First-principles data

uncovered W(100) substrate, one impact of a neutral 25 eV He atom, incident along the normal, on a line that passes 0.42 Å from W at the top and 1.76 Å from W 1.5 Å below the top, slab at 0 K
functional: r²SCAN molecular dynamics
remark: not checked against measurements; one trajectory, not a mean
number of substrate bonds left broken: 0.00